Calculated properties

When Sr3SiO5 in I4/mcm is calculated with r2SCAN, the density is 4.83 g/cm³, the energy above competing phases is 11 meV/atom and the cohesive energy is 5.91 eV/atom.
When the iridium zinc boride Ir4ZnB3 in Pmmm is calculated with r2SCAN, the calculated band gap is 0.00 eV.
We ran PBEsol on the (100) facet of C15 CaPt<sub>2</sub> in No. 227 and found that its surface energy is 1.48 J/m².
When 1T-ZrSe<sub>2</sub> in No. 164 is calculated with r²SCAN+rVV10, the density is 5.38 g/cm³, the energy above competing phases is -127 meV/atom and the cohesive energy is 5.36 eV/atom. Experimentally, it has a density of 5.47 g/cm³ and a cohesive energy of 5.09 eV per atom (heats of formation).
When the (11-20) facet of NiZn<sub>5</sub> in No. 189 is calculated with r2SCAN, the adsorption energy of OH by r2SCAN is -0.20 eV, the adsorption energy of Cl by r2SCAN is -0.98 eV and the adsorption energy of Cl less that of OH by r2SCAN is -0.779 eV.
We ran r2SCAN on Ti<sub>3</sub>Co<sub>2</sub>Ga<sub>3</sub> in No. 115 and found that its bulk modulus is 130 GPa.
We ran the study of a defect in HSE06 (with r²SCAN's lattice and size correction) on Sb on Zr's site in ZrO2 in Pca21 and found that its defect's donor level by HSE06, below the conduction-band bottom is 2.27 eV, its defect's acceptor level by HSE06, above the valence-band top is 3.23 eV and its defect's deepest level by HSE06, from the nearer band edge is 2.27 eV.
We ran HSE06 on Ba<sub>4</sub>GaTaO<sub>8</sub> in No. 65 and found that its calculated band gap is 4.84 eV.
We ran r2SCAN on SrPd<sub>4</sub>Te<sub>2</sub> in No. 136 and found that its shear modulus is 32 GPa and its Young's modulus is 86 GPa.
When ErMnNi4 in F-43m is calculated with r2SCAN, the volume is 13.3 Å³ per atom.
We ran r2SCAN on skutterudite Co<sub>2</sub>Ge<sub>3</sub>S<sub>3</sub> and found that its volume is 16.0 Å³ per atom.
When the (01-18) facet of Mn<sub>2</sub>Fe<sub>5</sub>Al in No. 166 is calculated with r2SCAN, the work function is 4.45 eV.
We ran optB86b-vdW on BiAsSe<sub>3</sub> in No. 160 and found that its formation energy is -0.23 eV per atom.
When an interstitial N atom in DyNiGa<sub>2</sub> in No. 63 is calculated with r2SCAN (remark: 4f moments left out), the binding energy of one added N atom is 0.78 eV, the volume that one added N atom takes up is 8.7 Å³ and the change of the cell's net moment with one N atom added is 0.00 μB.
We ran r²SCAN+D4 on Zr2PSe2 in R-3m and found that its shear modulus is 29 GPa and its Young's modulus is 72 GPa.
We ran r2SCAN on Sc<sub>7</sub>ZrN<sub>8</sub> in No. 225 and found that its volume is 11.4 Å³ per atom.